Simulation summary

Ba2CuNTi (P4/mmm) was studied in DFT-PBEsol, where its ΔEf equals -0.23 eV atom⁻¹. Sc2In2YN5 (C2/m) was studied in DFT (LDA) (remark: doubtful: it includes the strain energy of another functional's geometry), where its ΔEf equals -1.36 eV atom⁻¹. CuKS (Cmcm) was studied in AM05, where its ΔEf equals -0.69 eV atom⁻¹. ordered ZrPtSTe1.5Se1.5 (Cm) was studied in r2SCAN+D3(BJ), where its ΔEf equals -0.85 eV atom⁻¹. Within DFT-HSE06, AlCu3Sr2 (Cm) (remark: doubtful: this method may have relaxed the cell to another structure than the given one) is found to have a ΔEf of -0.06 eV atom⁻¹. CuPdS2 (Pmna) was studied in DFT-HSE06 (remark: doubtful: it includes the strain energy of another functional's geometry), where its ΔEf equals -0.36 eV atom⁻¹. Within r2SCAN+D4, Hg3SeTe5Zn3 (Pmm2) is found to have a ΔEf of -0.37 eV atom⁻¹. Within MS2, Cu6NbTi2 (P6/mmm) is found to have a ΔEf of -0.10 eV atom⁻¹. AlMg2O8Sc3 (R-3m) was studied in DFT-r2SCAN, where its ΔEf equals -3.49 eV atom⁻¹. Within DFT-PBEsol, Sc6Ir3RuTl2 (I4mm) is found to have a ΔEf of -0.74 eV atom⁻¹. Al2SbBi (I-42d) was studied in DFT-HSE06, where its ΔEf equals -0.16 eV atom⁻¹. K5H4F (R-3m) was studied in r2SCAN+D3(BJ), where its ΔEf equals -0.85 eV atom⁻¹. Al5CoTaTi (P4/mmm) was studied in DFT-HSE06 (remark: not the ground state), where its ΔEf equals -0.34 eV atom⁻¹. Within SevenNet-l3i5 (machine-learned potential), InSbTe4 (C2/m) is found to have a ΔEf of -0.13 eV atom⁻¹. Within DFT-PBEsol, HgW3 (Pm-3n) is found to have a ΔEf of 0.52 eV atom⁻¹. Within DFT-PBEsol, NbRh2Ti5 (P-4m2) is found to have a ΔEf of -0.42 eV atom⁻¹. BaMgO8S2 (R-3) was studied in RPA@r2SCAN, where its ΔEf equals -2.30 eV atom⁻¹. La2NiSb2Zn (P-6m2) was studied in DFT-HSE06 (remark: doubtful: it includes the strain energy of another functional's geometry), where its ΔEf equals -0.94 eV atom⁻¹. Within N12, C2Nb3P (P6_3/mmc) is found to have a ΔEf of -0.82 eV atom⁻¹. Within DFT-r2SCAN, AsNa6PS8 (Pm) is found to have a ΔEf of -0.96 eV atom⁻¹. Within PET-OMat-S+D3(BJ) (machine-learned potential), In3PAs2 (Pmm2) is found to have a ΔEf of -0.17 eV atom⁻¹. FePt5 (Cmmm) was studied in DFT-HSE06, where its ΔEf equals -0.36 eV atom⁻¹. Mo2IrSi3 (P4/mmm) was studied in MACE-MPA-0 (machine-learned potential), where its ΔEf equals -0.24 eV atom⁻¹. Within r2SCAN+SOC, Tl2BaSn2Te4 (C2/m) is found to have a ΔEf of -0.64 eV atom⁻¹. Within DFT-r2SCAN, BaMgAg (P4/nmm) is found to have a ΔEf of -0.19 eV atom⁻¹. Within PET-MAD-S 1.6 (machine-learned potential), CdLi2SSeSnTe2 (Cm) is found to have a ΔEf of -0.82 eV atom⁻¹. Within WC, MoNV (P4/nmm) is found to have a ΔEf of -0.94 eV atom⁻¹. O4Sc2Sr (Ama2) was studied in DFT-HSE06 (remark: doubtful: it includes the strain energy of another functional's geometry), where its ΔEf equals -3.32 eV atom⁻¹. Sn4SSeTe2 (Pmm2) was studied in MS-B86bl, where its ΔEf equals -0.26 eV atom⁻¹. Within r2SCAN+SOC, TaPt2 (I4/mmm) is found to have a ΔEf of -0.79 eV atom⁻¹. Within DFT-r2SCAN, NiRu5Ti (P4/mmm) is found to have a ΔEf of 0.22 eV atom⁻¹. Within DFT-PBEsol, LuRu (Pm-3m) is found to have a ΔEf of -0.36 eV atom⁻¹.